Simulation summary

At the r2SCAN meta-GGA level, Sn2OFI (Cmme) shows a hole conductivity effective mass (directional harmonic mean) of 1.117 m₀ and a highest zone-center phonon frequency of the computed cell of 403.1 cm-1.

At the r2SCAN meta-GGA level, SnPbSi2O8 (P2/m) shows a hole conductivity effective mass (directional harmonic mean) of 1.489 m₀.

At the AM05 level, Ag2MgGeS2Se2 (Fmm2, orthorhombic) (remark: doubtful) shows a hole conductivity effective mass (directional harmonic mean) of 0.232 m₀.

At the optB88-vdW level, Sn3SSe5 (P3m1, trigonal) shows a hole conductivity effective mass (directional harmonic mean) of 0.690 m₀.

According to rev-vdW-DF2, NaTlS (P4/nmm, tetragonal) (remark: doubtful) has a hole conductivity effective mass (directional harmonic mean) of 0.676 m₀.

At the DFT (PBEsol) level, MgCdZn3SSe4 (Cm) shows a hole conductivity effective mass (directional harmonic mean) of 0.304 m₀, a modulus of rigidity (Hill average) of 22.59 GPa, a polycrystalline Young's modulus (Hill) of 60.24 GPa, a highest zone-center phonon frequency of the computed cell of 316.6 cm-1, an E_mix (ref. Mg2Zn3SSe4 and Cd2Zn3SSe4, both Cm) of 5.721 meV/atom and a polycrystalline Poisson's ratio ν (Hill average) of 0.333.

At the vdW-DF-cx level, Hf3S4Se2 (Cm, monoclinic) shows a hole conductivity effective mass (directional harmonic mean) of 0.316 m₀.

According to DFT-LDA, gamma-potassium nitrate has a hole conductivity effective mass (directional harmonic mean) of 2.830 m₀.

At the BEEF-vdW level, Ba3PCl3 (Pm-3m) shows a hole conductivity effective mass (directional harmonic mean) of 0.423 m₀, a modulus of rigidity (Hill average) of 16.64 GPa, a polycrystalline Young's modulus (Hill) of 41.65 GPa, an elastic stiffness constant C11 of 65.77 GPa and an elastic stiffness constant C12 of 9.01 GPa.

According to SCAN+rVV10, Sb4O4SeS (Pm) has a hole conductivity effective mass (directional harmonic mean) of 0.784 m₀.

At the DFT (PBEsol) level, Cs2GeF4Br2 (I4/mmm, tetragonal) (remark: doubtful) shows a hole conductivity effective mass (directional harmonic mean) of 3.303 m₀.

At the r²SCAN+D3(BJ)-ATM level, Cs2ScInTe4 (C2, monoclinic) shows a hole conductivity effective mass (directional harmonic mean) of 1.070 m₀.

At the DFT-LDA level, Mg2SeCl2 (P-3m1) shows a hole conductivity effective mass (directional harmonic mean) of 0.479 m₀.

At the r²SCAN+SOC level, ordered Rb0.5Li0.5Br (Immm, orthorhombic) shows a hole conductivity effective mass (directional harmonic mean) of 1.220 m₀.

At the DFT (PBEsol) level, K2ScSbTeS3 (Pm, monoclinic) (remark: doubtful) shows a hole conductivity effective mass (directional harmonic mean) of 0.416 m₀.

According to r²SCAN+D3(BJ), tetragonal scheelite lutetium niobate has a hole conductivity effective mass (directional harmonic mean) of 2.061 m₀.